DFT results

crystal & space group & case & method & calculated maximum bandgap in the neighbourhood of the Fermi energy [eV] & calculated electronic gap between occupied and empty levels [eV] \\
\hline
tetragonal Cd$_{5}$SSe$_{4}$ & I-4, #82 & neutral Se self-interstitial ($\mathrm{Se_{i}}$), 30-atom supercell & HSE06 hybrid DFT & 1.355 & 1.355 \\